According to RPBE//rev-vdW-DF2, Al(CH₃CH(CH₂)CH₃)2F on Al-terminated NiAl(100) (remark: the same calculation in rev-vdW-DF2 missed its lab check on binding energies; some starts fell apart, so it may be short-lived) has a harmonic free energy of adsorption at 10 Pa and 200 °C of 0.45 eV, a harmonic free energy of adsorption at 10 Pa and 300 °C of 0.75 eV and a harmonic free energy of adsorption at 10 Pa and 400 °C of 1.05 eV.

According to rev-vdW-DF2, AlFI₂ on Al-terminated D0₂₃-ZrAl₃(110) (remark: this method missed its lab check on binding energies) has a harmonic free energy of adsorption at 10 Pa and 200 °C of -1.24 eV, a harmonic free energy of adsorption at 10 Pa and 300 °C of -0.97 eV and a harmonic free energy of adsorption at 10 Pa and 400 °C of -0.69 eV.

At the r2SCAN+rVV10//rev-vdW-DF2 level, AlH₂F on the Al/Ru-terminated (110) surface of RuAl (remark: the same calculation in rev-vdW-DF2 missed its lab check on binding energies; the slab's lower magnetic state isn't used) shows a harmonic free energy of adsorption at 10 Pa and 200 °C of -3.10 eV, a harmonic free energy of adsorption at 10 Pa and 300 °C of -2.86 eV and a harmonic free energy of adsorption at 10 Pa and 400 °C of -2.62 eV.

At the r2SCAN+rVV10//rev-vdW-DF2 level, CH₂CNH_ads on platinum (111) (remark: the same calculation in rev-vdW-DF2 missed its lab check on binding energies) shows a harmonic free energy of adsorption at 10 Pa and 200 °C of -0.99 eV, a harmonic free energy of adsorption at 10 Pa and 300 °C of -0.70 eV and a harmonic free energy of adsorption at 10 Pa and 400 °C of -0.42 eV.

At the optB88-vdW//rev-vdW-DF2 level, AlCpCl2 adsorbed on Al/Cu-terminated η2-CuAl(001) (axes b < c < a) (remark: the same calculation in rev-vdW-DF2 missed its lab check on binding energies) shows a harmonic free energy of adsorption at 10 Pa and 200 °C of -1.06 eV, a harmonic free energy of adsorption at 10 Pa and 300 °C of -0.79 eV and a harmonic free energy of adsorption at 10 Pa and 400 °C of -0.53 eV.

At the optB88-vdW//rev-vdW-DF2 level, CH₃CH(CH₃)NH₂ on θ-CuAl₂(101), Al/Cu termination (remark: the same calculation in rev-vdW-DF2 missed its lab check on binding energies) shows a harmonic free energy of adsorption at 10 Pa and 200 °C of 0.09 eV, a harmonic free energy of adsorption at 10 Pa and 300 °C of 0.34 eV and a harmonic free energy of adsorption at 10 Pa and 400 °C of 0.59 eV.